Simulation summary

a-SiO2 with 4.1 surface OH sites per nm², band of the C-H stretch of CH3 bonded to N (one mode per cell) at the reacting site after the step O-H* + SiMe3(NMe2) → O-SiMe2(NMe2)* + CH4, 1.5 nm² supercell
functional: r2SCAN+rVV10
remark: one small patch, and a learned potential made the glass; noisy force constants; the product may have lower forms
bond-parallel Cartesian force constant k∥ between the two bonded atoms: 29.4 eV/Å²

fluorinated anatase TiO2(101), with 5.2 terminal F and 5.2 bridging F per nm², band of the Ti-F stretch of F bonded to Ti (one mode per cell), 1.2 nm² supercell
functional: r2SCAN+rVV10
remark: noisy force constants
bond-parallel Cartesian force constant k∥ between the two bonded atoms: 25.8 eV/Å²
fraction of the band's vibrational character from the assigned motion: 80 %

NH2/H-terminated AlN(10-10) (one NH2 on each surface Al, one H on each surface N), band of the N-C stretch of CH3 bonded to N (mixed with the C-C stretch of CH3 bonded to C; the 2nd highest in wavenumber of 3 such; one mode per cell) at the reacting site after the step N-H* + Hf(NEtMe)4 → N-Hf(NEtMe)3* + HNEtMe, 0.9 nm² supercell
functional: r2SCAN+rVV10
remark: noisy force constants; the product may have lower forms
bond-parallel Cartesian force constant k∥ between the two bonded atoms: 19.6 eV/Å²
fraction of the band's vibrational character from the assigned motion: 37 %

hydroxylated (010) face of β-phase Ga2O3 with singly coordinated OH at 5.8 nm⁻² and bridging OH at 5.8 nm⁻², band of the O-H stretch of hydrogen-bonded OH bonded to Ga (2 modes per cell), 1.4 nm² supercell
functional: r2SCAN+rVV10
remark: noisy force constants
bond-parallel Cartesian force constant k∥ between the two bonded atoms: 43.8 eV/Å²